Calculated properties

SevenNet-0+D3(BJ) (machine-learned potential) predicts that In₂SiGeO₇ [Imma, No. 74] has a G_Hill of 81.72 GPa, a VRH Young's modulus of 217.9 GPa, a highest zone-center phonon frequency of the computed cell of 843.7 cm^-1, a Poisson's ratio νH in the Hill approximation of 0.334, a polycrystalline longitudinal sound velocity of 7.092 km/s and a transverse elastic wave velocity in the polycrystal of 3.544 km/s.
rev-vdW-DF2 gives Cd2Hg2ZnTe5 [R3m] a G_Hill of 11.50 GPa, a VRH Young's modulus of 31.09 GPa, an elastic stiffness coefficient c11 of 55.60 GPa, an elastic stiffness coefficient c12 of 28.41 GPa and an elastic stiffness coefficient c13 of 25.06 GPa.
PET-MAD-S 1.6 (machine-learned potential) gives ZrSnS₄ [Imma, No. 74] a G_Hill of 25.85 GPa and a VRH Young's modulus of 64.61 GPa.
PET-MAD-S 1.6 (machine-learned potential) gives Cd6Hg2SeSTe6 [R3m] a G_Hill of 13.19 GPa, a VRH Young's modulus of 35.68 GPa, an elastic stiffness coefficient c11 of 63.86 GPa, an elastic stiffness coefficient c12 of 31.99 GPa, an elastic stiffness coefficient c13 of 27.32 GPa and an elastic stiffness coefficient c33 of 62.90 GPa.
DFT-PBE gives Zr₂SnPtS₈ [C2/m, No. 12] a G_Hill of 22.75 GPa, a VRH Young's modulus of 56.50 GPa and a highest zone-center phonon frequency of the computed cell of 318.4 cm^-1.
PET-OMAD-S (machine-learned potential) gives Mg₂Zn₂STe₃ [Cm, No. 8] a G_Hill of 17.68 GPa and a VRH Young's modulus of 46.91 GPa.
PET-OMat-S (machine-learned potential) gives NbMoN₂ [P3m1, No. 156] a G_Hill of 207.1 GPa, a VRH Young's modulus of 513.3 GPa, an elastic stiffness coefficient c11 of 560.6 GPa, an elastic stiffness coefficient c12 of 202.3 GPa, an elastic stiffness coefficient c13 of 181.6 GPa and an elastic stiffness coefficient c33 of 715.9 GPa.
AM05 gives MgZn5O6 [Cm] a G_Hill of 31.81 GPa and a VRH Young's modulus of 88.84 GPa.
PET-OMat-S (machine-learned potential) predicts that CuPd₃ [Pm3̄m, No. 221] has a G_Hill of 47.83 GPa, a VRH Young's modulus of 130.8 GPa, a highest zone-center phonon frequency of the computed cell of 220.3 cm^-1, an enthalpy of mixing ΔH_mix with respect to pure Fm3̄m palladium and Fm3̄m copper of -77.48 meV per atom, a Poisson's ratio νH in the Hill approximation of 0.367 and a polycrystalline longitudinal sound velocity of 4.557 km/s.
rigid-ion Morse (force field) predicts that SnSiGeO₆ [P1, No. 1] has a G_Hill of 13.14 GPa, a VRH Young's modulus of 29.60 GPa, a highest zone-center phonon frequency of the computed cell of 1003 cm^-1, an excess enthalpy over a mechanical mixture of C2 SnSi₂O₆ and C2 SnGe₂O₆ of 4.652 meV per atom, a Poisson's ratio νH in the Hill approximation of 0.126 and a polycrystalline longitudinal sound velocity of 2.924 km/s.
DFT-PBEsol gives Sc₂GaIn₃N₆ [C2/m, No. 12] a G_Hill of 107.3 GPa, a VRH Young's modulus of 272.1 GPa, a highest zone-center phonon frequency of the computed cell of 590.6 cm^-1, an excess enthalpy over a mechanical mixture of R3̄m ScInN₂ and R3̄m GaInN₂ of 10.59 meV per atom, a Poisson's ratio νH in the Hill approximation of 0.268 and a polycrystalline longitudinal sound velocity of 6.950 km/s.
SevenNet-0 (machine-learned potential) predicts that CaCdSn₂O₆ [R3, No. 146] has a G_Hill of 46.57 GPa, a VRH Young's modulus of 124.5 GPa, a highest zone-center phonon frequency of the computed cell of 569.5 cm^-1, an excess enthalpy over a mechanical mixture of R3̄ CaSnO₃ and R3̄ CdSnO₃ of -6.481 meV per atom, a Poisson's ratio νH in the Hill approximation of 0.337 and a polycrystalline longitudinal sound velocity of 5.682 km/s.
PET-MAD-S 1.6 (machine-learned potential) gives NbSi3C4 [R3m] a G_Hill of 127.3 GPa, a VRH Young's modulus of 316.1 GPa, an elastic stiffness coefficient c11 of 413.6 GPa, an elastic stiffness coefficient c12 of 85.10 GPa, an elastic stiffness coefficient c13 of 92.65 GPa and an elastic stiffness coefficient c33 of 468.7 GPa.
SevenNet-l3i5 (machine-learned potential) gives ScInN2 [Pmm2] a G_Hill of 92.24 GPa, a VRH Young's modulus of 236.4 GPa, a Poisson's ratio νH in the Hill approximation of 0.282, a polycrystalline longitudinal sound velocity of 6.933 km/s, a transverse elastic wave velocity in the polycrystal of 3.822 km/s and a Debye temperature (elastic) of 548.7 K.
PET-OMAD-S (machine-learned potential) gives ordered CdSe₀.₅S₀.₅ [Cm, No. 8] a G_Hill of 15.60 GPa, a VRH Young's modulus of 42.79 GPa, an excess enthalpy over a mechanical mixture of P63mc CdSe and P63mc CdS of 2.489 meV per atom, a Poisson's ratio νH in the Hill approximation of 0.371, a polycrystalline longitudinal sound velocity of 3.796 km/s and a transverse elastic wave velocity in the polycrystal of 1.718 km/s.
PET-OMAD-S (machine-learned potential) predicts that Hf2Zr2Si4Se3S [I4mm] has a G_Hill of 75.97 GPa, a VRH Young's modulus of 187.3 GPa, a highest zone-center phonon frequency of the computed cell of 369.6 cm^-1, an excess enthalpy over a mechanical mixture of P4mm HfZrSi₂S₂ and P4mm HfZrSi₂Se₂ of 8.387 meV per atom, a Poisson's ratio νH in the Hill approximation of 0.233 and a polycrystalline longitudinal sound velocity of 5.465 km/s.
DFT-r2SCAN gives ordered In₀.₅Al₁.₅O₃ [R3, No. 146] a G_Hill of 123.9 GPa, a VRH Young's modulus of 314.1 GPa, an elastic stiffness coefficient c11 of 432.8 GPa, an elastic stiffness coefficient c12 of 168.8 GPa, an elastic stiffness coefficient c13 of 113.8 GPa and an elastic stiffness coefficient c33 of 382.3 GPa.
PET-OMat-S (machine-learned potential) gives KMo₂AgC₂ [P6̄m2, No. 187] a G_Hill of 55.12 GPa, a VRH Young's modulus of 140.4 GPa, an elastic stiffness coefficient c11 of 202.0 GPa, an elastic stiffness coefficient c12 of 56.79 GPa, an elastic stiffness coefficient c13 of 56.38 GPa and an elastic stiffness coefficient c33 of 188.7 GPa.
PET-OMat-S (machine-learned potential) predicts that Hf₃W₃C₅ [Cm, No. 8] has a G_Hill of 159.9 GPa, a VRH Young's modulus of 389.5 GPa and a Poisson's ratio νH in the Hill approximation of 0.218.
MACE-MPA-0 (machine-learned potential) predicts that Ag₇AuZn₈ [Pm3̄m, No. 221] has a G_Hill of 19.20 GPa, a VRH Young's modulus of 53.78 GPa, an elastic stiffness coefficient c11 of 95.47 GPa, an elastic stiffness coefficient c12 of 87.82 GPa, an elastic stiffness coefficient c44 of 47.22 GPa and a highest zone-center phonon frequency of the computed cell of 162.8 cm^-1.
PET-MAD-S 1.6 (machine-learned potential) gives WGeSi [P4/nmm, No. 129] a G_Hill of 151.8 GPa, a VRH Young's modulus of 358.4 GPa, an elastic stiffness coefficient c11 of 346.5 GPa, an elastic stiffness coefficient c12 of 114.2 GPa, an elastic stiffness coefficient c13 of 87.71 GPa and an elastic stiffness coefficient c33 of 409.0 GPa.
MACE-MPA-0 (machine-learned potential) gives YTaW₄ [F4̄3m, No. 216] a G_Hill of 71.49 GPa, a VRH Young's modulus of 193.7 GPa, an elastic stiffness coefficient c11 of 303.5 GPa, an elastic stiffness coefficient c12 of 181.8 GPa, an elastic stiffness coefficient c44 of 79.63 GPa and a Poisson's ratio νH in the Hill approximation of 0.355.
SevenNet-l3i5+D3(BJ) (machine-learned potential) gives InGaS₃ [R3c, No. 161] a G_Hill of 12.89 GPa, a VRH Young's modulus of 36.43 GPa, an elastic stiffness coefficient c11 of 116.8 GPa, an elastic stiffness coefficient c12 of 84.68 GPa, an elastic stiffness coefficient c13 of 36.63 GPa and an elastic stiffness coefficient c33 of 97.35 GPa.
PET-OMat-S (machine-learned potential) gives RbKLa₂Te₄ [C2/m, No. 12] a G_Hill of 13.59 GPa, a VRH Young's modulus of 34.30 GPa, a Poisson's ratio νH in the Hill approximation of 0.262, a polycrystalline longitudinal sound velocity of 3.010 km/s, a transverse elastic wave velocity in the polycrystal of 1.711 km/s and a Debye temperature (elastic) of 164.5 K.